First-principles data

Q: What does r2SCAN+rVV10 give for the Ta$_2$AlC (0001)/GaSb (110) interface (remark: this method failed a lab check: work of separation)?
A: The work of separation per unit area is 2.72 J/m².

Q: What does r2SCAN+rVV10 with HSE06 band edges give for KErS$_2$ (10-14) on Ta$_2$O$_5$ (100) (remark: 4f levels left out)?
A: The valence band offset (KErS$_2$ relative to Ta$_2$O$_5$) is 2.59 eV and the conduction band offset (KErS$_2$ relative to Ta$_2$O$_5$) is 1.10 eV.

Q: What does r2SCAN+rVV10 with HSE06 band edges give for Pm-3m HoRh(110) on I-42d ZnSiAs2(110) (remark: this method failed a lab check: a barrier's change between two metals on one substrate; 4f levels left out)?
A: The Schottky barrier height for electrons is 0.813 eV and the Schottky barrier height for holes is 0.881 eV.

Task: estimate the r2SCAN+rVV10 result for the cubic GeTe (111)/AgGaTe$_2$ (101) interface.
Answer: work of separation per unit area 0.376 J/m², smallest cross-interface atomic separation 2.57 angstrom and interface dipole potential -0.146 eV

Q: What does r2SCAN+rVV10 with HSE06 band edges give for Fm-3m Ag(100) on Fm-3m KF(100) (remark: this method failed a lab check: a barrier's change between two metals on one substrate)?
A: The Schottky barrier height for electrons is 3.53 eV and the Schottky barrier height for holes is 4.87 eV.

Task: estimate the r2SCAN meta-GGA result for the ordered In$_{0.8}$Ga$_{0.2}$N(10-2) surface (P2$_1$).
Answer: γ$_{surf}$ 1.67 J/m²

Task: estimate the r2SCAN+rVV10 with HSE06 band edges result for ZnP$_2$ (001) on La$_2$O$_2$Se (0001).
Answer: valence band offset (ZnP$_2$ relative to La$_2$O$_2$Se) 0.760 eV and conduction band offset (ZnP$_2$ relative to La$_2$O$_2$Se) -0.377 eV

Q: What does r2SCAN meta-GGA give for Y$_4$HfN$_5$ (I4/m) (remark: the crystal is unstable)?
A: The driving force (−ΔE) for reaction with solid copper is 0.10 eV per Cu atom.

Task: estimate the r2SCAN+rVV10 result for the ZnO (11-20)/AlInP$_2$ (112) [zincblende (110)] interface.
Answer: work of separation per unit area 1.20 J/m², smallest cross-interface atomic separation 1.68 angstrom and interface dipole potential 0.0161 eV

Q: What does r2SCAN+rVV10 with HSE06 band edges give for NaYS$_2$ (0001) on NaHoS$_2$ (0001), fit 3 (remark: 4f levels left out)?
A: The valence band offset (NaYS$_2$ relative to NaHoS$_2$) is -0.0737 eV and the conduction band offset (NaYS$_2$ relative to NaHoS$_2$) is -0.00247 eV.

Task: estimate the r2SCAN+rVV10 result for the BaS (100)/LiF (100) interface.
Answer: work of separation per unit area 0.355 J/m², smallest cross-interface atomic separation 2.56 angstrom and interface dipole potential 0.212 eV

Task: estimate the r2SCAN+rVV10 with HSE06 band edges result for a Ni (111) coating on CaZrO$_3$ (001) (orthorhombic perovskite structure).
Answer: Schottky barrier height for electrons 2.09 eV

Q: What does r2SCAN+rVV10 give for monolayer BiOBr on IrO2(110) (remark: the sheet didn't stay whole)?
A: The unrelaxed separation energy per unit area is 0.707 J/m², the monolayer–substrate separation is 1.89 angstrom, the contact work function is 5.98 eV and the vacuum level with the sheet relative to that without it is -1.17 eV.

Q: What does HSE06 + SOC give for GaAs0.6875Sb0.3125/In0.125Al0.875As on AlAs(001)?
A: The conduction band offset (In$_{0.125}$Al$_{0.875}$As relative to GaAs$_{0.6875}$Sb$_{0.3125}$) is 0.0867 eV, the valence band offset (GaAs$_{0.6875}$Sb$_{0.3125}$ relative to In$_{0.125}$Al$_{0.875}$As) is 0.903 eV, the calculated band gap of GaAs$_{0.6875}$Sb$_{0.3125}$ is 0.900 eV and the calculated band gap of In$_{0.125}$Al$_{0.875}$As is 1.89 eV.

Task: estimate the r2SCAN+rVV10 with HSE06 band edges result for a vertical HfS$_2$/MoTe$_2$ heterostructure of monolayers (remark: this method failed a lab check: barrier for holes).
Answer: valence band offset (MoTe$_2$ relative to HfS$_2$) 1.68 eV

Q: What does an optimally tuned hybrid with spin-orbit coupling give for NH$_4$NaLi$_2$Lu$_3$Be$_2$F$_{17}$ (R3)?
A: The calculated VBM–CBM gap is 12.04 eV.